{"compound": "hexagonal calcium magnesium germanide (CaMgGe)", "space_group": "P-62m", "method": "r2SCAN with spin–orbit coupling", "remark": "The undoped crystal's own electrons and holes change the coefficient by 10 μV/K or more up to 10¹⁸ per cm³ at 300 K, up to 10¹⁹ at 600 K and up to 10²⁰ at 900 K, and the second set's often at heavier doping and lower temperature too. Those values, of which some even have their sign reversed, hang on the gap, and on giving electrons and holes the same relaxation time. r2SCAN usually makes a gap too narrow. HSE06 gives these bands a gap of 0.24 eV", "undoped conductivity over relaxation time (300 K) [×10¹⁸ per Ω m s]": 0.16, "undoped conductivity over relaxation time (600 K) [×10¹⁸ per Ω m s]": 0.87, "undoped conductivity over relaxation time (900 K) [×10¹⁸ per Ω m s]": 2.3}
{"compound": "Li7NbO6", "space_group": "R3", "system": "at 300 K", "method": "r2SCAN", "frequency below which heat is carried in 100 nm grains (50%) [cm-1]": 87, "frequency below which heat is carried in 100 nm grains (90%) [cm-1]": 194}